Simulation summary

* ordered Mg0.5Zn0.5Se (space group P-4m2), Ir incorporated on the Mg sublattice, ordered phase of the alloy: DD-RSH-CAM shortest Ir–Se bond length, q = +3 2.33 Å, iridium displacement from the lattice site in the +3 charge state 0.01 Å, shortest Ir–Se bond length, q = +2 2.37 Å, iridium displacement from the lattice site in the +2 charge state 0.02 Å, shortest Ir–Se bond length, q = +1 2.42 Å, iridium displacement from the lattice site in the +1 charge state 0.02 Å